First-principles data

[r2SCAN+rVV10] LaPaRb2Te4 [P2/m, No. 10]: (ρλ)_max (worst transport axis) = 887 ×10⁻¹⁶ Ω m²
[r2SCAN] Au3Nb13 [Amm2, No. 38]: (ρλ)_max (worst transport axis) = 15.1 ×10⁻¹⁶ Ω m²